Computed values

La3Rh2PdIn3 (P-62m)
functional: r²SCAN
first-neighbor distance r(Pd–In): 2.81 Å
first-neighbor distance r(Rh–In): 2.95 Å
first-neighbor distance r(La–Rh): 3.10 Å

cubic K2InNpO6 (No. 225)
functional: r²SCAN
first-neighbor distance r(Np–O): 2.01 Å
first-neighbor distance r(In–O): 2.16 Å
first-neighbor distance r(K–O): 2.95 Å

triclinic Li2CaNpBr8 (No. 2)
functional: r²SCAN+rVV10
first-neighbor distance r(Li–Br): 2.48 Å
first-neighbor distance r(Np–Br): 2.72 Å
first-neighbor distance r(Ca–Br): 2.83 Å

SrAu4Bi (F-43m)
functional: r²SCAN
smallest gold–gold separation d_min: 2.85 Å
first-neighbor distance r(Au–Bi): 3.35 Å
first-neighbor distance r(Sr–Au): 3.35 Å